* monoclinic Mg2Cd2STe3 (Cm): TM volume per atom 30.9 Å^3/atom
* monoclinic YTl2BiSeS3 (Pm): DFT (LDA) (remark: doubtful: it includes the strain energy of another functional's geometry) ΔH_mix relative to YTl2BiS4 (P2/m) and YTl2BiSe4 (P2/m) 7.001 meV per atom
* tetragonal La2Zn2AsSbO2 (P4mm), biaxially strained by +0.8% in the (001) plane: DFT-PBEsol lowest zone-center optical phonon frequency (negative if imaginary) 53.21 1/cm
* tetragonal MgLaMn2Al (I-4m2): DFT-PBEsol DOS near EF (about ±0.2 eV) 0.738 states/eV per atom, spin polarisation of the electronic states near the Fermi level -6.68 %, Voigt–Reuss–Hill shear modulus 37.07 GPa, VRH-averaged elastic modulus E 95.85 GPa, elastic stiffness c11 119.1 GPa, elastic stiffness c12 49.71 GPa
* VMo5 (Cmmm): DFT-r2SCAN electrical resistivity at 300 K 5.6 micro-ohm cm
* rhombohedral InGa3AlN5 (R3m): DFT-r2SCAN volume per atom 12.0 Å^3/atom
* tetragonal BaMgAg2Si (I-4m2): DFT-r2SCAN lowest zone-center optical phonon frequency (negative if imaginary) 60.24 1/cm
* orthorhombic Ba2WO5 (Pnma), uniaxial strain ∥ [001]: +1%: DFT-PBEsol E_strained − E_unstrained 0.570 meV per atom, uniaxial stress (tension positive) 1.222 GPa